| Crystal | Space group | System | Theory | Result |
|---|---|---|---|---|
| orthorhombic Mg₃MnN₃ | Cmcm | neutral V_N defect (5-fold site), 28-atom cell | PBE0 | calculated largest gap near E_F 1.272 eV; calculated energy separation between the highest filled and lowest empty states 1.272 eV; M_tot per cell 1 μ_B; largest atomic spin magnetic moment 3.314 μ_B |
| tetragonal KAg₂PSe₄ | I-42m | (100) surface, 3.4 Å film | r²SCAN+rVV10 | surface energy σ 0.29 J m-2 |
| Fe8Al | I4/mmm | neutral H interstitial, 27-atom cell | LDA | average DOS within approximately ±0.4 eV of the Fermi level 1.007 states/eV per atom; spin polarisation in the vicinity of the Fermi level -2.07 %; M_tot per cell 51.51 μ_B; largest atomic spin magnetic moment 2.307 μ_B |
| trigonal Mo₂V₂S₃Te₅ | P3m1 | neutral antisite vanadium on the Te sublattice (site 5 of 5), 36-atom cell | SOGGA | average DOS within approximately ±0.4 eV of the Fermi level 0.432 states/eV per atom; spin polarisation in the vicinity of the Fermi level -7.47 %; M_tot per cell 2.723 μ_B; largest atomic spin magnetic moment 0.850 μ_B |